DFT results

Task: estimate the DFT (r2SCAN) result for Ni3W in Pm-3m.
Answer: total magnetic moment per atom 0.5 Bohr magnetons per atom

Task: estimate the hybrid DFT (HSE06) result for neutral indium on the scandium site (In_Sc) (site 2 of 2) in ordered Sc0.375In0.375Ga0.25N in C2/m (48 atoms per supercell, pure elements as reference) (remark: doubtful: it includes the strain energy of another functional's geometry).
Answer: formation energy 4.7 eV

Q: What does DFT-PBEsol give for K2AgVCl6 (10-10) in P-3m1 (17.8 Å thick film)?
A: The computed Eg is 0.0 eV.

Q: What does TM give for MoAl5 in P6322?
A: The average DOS within approximately ±0.4 eV of the Fermi level is 0.199 states/eV per atom.

Task: estimate the DFT-PBEsol result for RuSn4 (110) in Ccce (5.5 Å thick film).
Answer: average DOS within approximately ±0.2 eV of the Fermi level 0.548 states/eV per atom

Q: What does DFT (r2SCAN) give for As substituting for Ge in Zr3TiVGe3 in P-31m (1 in 12)?
A: The ΔE_sub is -0.6 eV.

Q: What does hybrid DFT (HSE06) give for WPd5Cu4 (101) in P4/mmm (11.0 Å thick film)?
A: The computed Eg is 0.0 eV.

Q: What does DFT-PBEsol give for Pd2Au3CuSn6 in P-3m1?
A: The bulk modulus K is 101 GPa.

Q: What does DFT-PBEsol give for NbRhSb (110) in F-43m (6.5 Å thick film)?
A: The specific surface energy is 1.3 J/m^2.

Q: What does r²SCAN+D3(BJ) give for a neutral B-on-S antisite (site 3 of 6) in Ag9BS6 in P1 (32-atom cell)?
A: The computed gap between the highest occupied and lowest unoccupied levels is 0.000 eV.

Q: What does DFT (r2SCAN) give for ordered In0.8Al0.2N (010) in Cm (3.4 Å thick film) (remark: doubtful: the cells may differ in a second way, such as a distortion that only some of them made, so their differences needn't come from the stated change)?
A: The E_vac − E_VBM is 5.2 eV.

Q: What does BEEF-vdW give for WGeAs (010) in C2/m (9.8 Å thick film) (remark: doubtful: it includes the strain energy of another functional's geometry)?
A: The specific surface energy is 1.7 J/m^2.

Q: What does hybrid DFT (HSE06) give for HfAuAl in P-6m2?
A: The computed Eg is 0.0 eV.

Q: What does DFT (LDA) give for delta-TiH2?
A: The average DOS within approximately ±0.4 eV of the Fermi level is 0.455 states/eV per atom.

Q: What does DFT-PBEsol give for a gold-for-platinum substitution (Au_Pt) in PtCuAl6 in Pmmm (16.7% Au-doped)?
A: The average DOS within approximately ±0.4 eV of the Fermi level is 0.339 states/eV per atom.

Task: estimate the DFT (r2SCAN) result for Ga2SiS (110) in I-42d (11.7 Å thick film).
Answer: CBM depth below vacuum 4.1 eV